FeAuO3 (space group C2/m)
functional: r2SCAN + spin-orbit coupling
orbital moments (spins along b, Fe): 0.031 μB
orbital moments (spins along [0.20 0 1], Fe): 0.022 μB

BaNi2S4 (space group P21/m), holes
functional: HSE06 + spin-orbit coupling
Seebeck coefficient at 300 K (doping 1e+18 per cm³): 617 μV/K
Seebeck coefficient at 300 K (doping 1e+19 per cm³): 419 μV/K
Seebeck coefficient at 300 K (doping 1e+20 per cm³): 226 μV/K
Seebeck coefficient at 300 K (doping 1e+21 per cm³): 77 μV/K